Calculated properties

compound, space group, case, functional, remark, result
trigonal RhZr₆Sb₂, #157, "neutral interstitial rhodium, supercell of 27 atoms", r²SCAN, -, density of states within about 0.4 eV of the Fermi level 0.703 states/eV per atom
MoVS3Te, P3m1, -, LDA, -, density of states within about 0.4 eV of the Fermi level 0.363 states/eV per atom; spin polarisation near the Fermi level -27.77 %; largest spin moment on one atom 0.937 μB
tetragonal Cu₄KS₃, #123, "yttrium-on-potassium substitution, 1 in every 4 substituted", PBEsol, -, density of states within about 0.4 eV of the Fermi level 0.321 states/eV per atom
tetragonal Al₄CuCo₃, #123, "neutral cobalt vacancy (site 2 of 2), supercell of 32 atoms", r²SCAN, -, density of states within about 0.4 eV of the Fermi level 0.388 states/eV per atom
rhombohedral BiCa₂S, #166, -, MVS, -, density of states within about 0.4 eV of the Fermi level 0.275 states/eV per atom
hexagonal Ti₄C₂PSe, #187, -, LDA, -, density of states within about 0.4 eV of the Fermi level 0.446 states/eV per atom
tetragonal Al₂RuNb, #123, "cadmium-on-aluminum substitution, Cd doping level: 25%", r²SCAN, -, density of states within about 0.4 eV of the Fermi level 0.633 states/eV per atom
trigonal NiBa₃Sb₂O₉, #164, "tin-on-antimony substitution, 1 in every 4 substituted", PBEsol, "doubtful: the moment doesn't fit the electron count, so bands are partly filled on this k-mesh", density of states within about 0.4 eV of the Fermi level 0.269 states/eV per atom; spin polarisation near the Fermi level -35.21 %; net spin moment of the cell 3.22 μB; largest spin moment on one atom 1.613 μB